Simulation summary

* Al₄CuMnSe₈ (R3m): PET-OMat-S (machine-learned potential) second-order elastic constant C44 23.89 GPa, Poisson's ratio νH in the Hill approximation 0.319, longitudinal sound velocity vl (polycrystalline) 4.756 km/s, polycrystalline shear wave velocity 2.451 km/s, ΘD (elastic) 294.4 K
* AgCuIn₈Ni₂ (P422): PET-OMat-S (machine-learned potential) second-order elastic constant C44 3.98 GPa, Poisson's ratio νH in the Hill approximation 0.428, longitudinal sound velocity vl (polycrystalline) 3.023 km/s, polycrystalline shear wave velocity 1.071 km/s, ΘD (elastic) 133.0 K